First-principles data

| Compound | Symmetry | System | Method | Remark | E$_{surf}$ [J m⁻²] |
|---|---|---|---|---|---|
| Sr2NF | Fd-3m | (001) surface, 13.2 Å film | r2SCAN+D4 | - | 0.6 |
| (100) Hf$_{5}$C$_{4}$N surface | No. 12 | 14.1 Å thick | r2SCAN | - | 4.2 |
| Sr-Ni compound Sr$_{2}$Ni$_{3}$ | No. 164 | (10-10) surface, 7.0 Å thick | WC | - | 1.6 |
| iridium tin selenide (IrSnSe) | No. 14 | (010) surface, 9.5 Å thick | optB86b-vdW | doubtful: it includes the strain energy of another functional's geometry | 1.3 |